Computed values

trigonal La3TeS2 (P-3m1, #164)
functional: HSE
density of states within about 0.2 eV of the Fermi level: 0.464 states/eV per atom
shear modulus (Hill average): 37.04 GPa
Young's modulus (Hill average): 95.43 GPa
elastic constant C11: 122.7 GPa
elastic constant C12: 41.72 GPa
elastic constant C13: 60.60 GPa

tetragonal Zn2Mg2Sr (I4/mmm, #139)
functional: r²SCAN
density of states within about 0.2 eV of the Fermi level: 0.575 states/eV per atom
Drude plasma energy (mean over directions): 6.540 eV
Drude plasma energy (in the basal plane): 6.544 eV
Drude plasma energy (along c): 6.531 eV
resistivity times mean free path, ρλ (mean over directions): 10.05 10⁻¹⁶ Ω m²
resistivity times mean free path, ρλ (in the basal plane): 9.714 10⁻¹⁶ Ω m²

tetragonal SnCdPb2Te4 (P4mm, #99), -1.6% biaxial strain parallel to (110)
functional: optB88-vdW
density of states within about 0.2 eV of the Fermi level: 0.122 states/eV per atom
energy relative to the unstrained cell: 5.991 meV/atom
mean in-plane stress, positive in tension: -1.834 GPa

hexagonal Mn3Ge (P63/mmc, #194)
functional: vdW-DF2
density of states within about 0.2 eV of the Fermi level: 1.120 states/eV per atom
spin polarisation near the Fermi level: 27.40 %
largest spin moment on one atom: 1.602 μB
experiment: ordered moment = 2.4 μB (D0_19, for Mn, 77 K, composition Mn3.4Ge)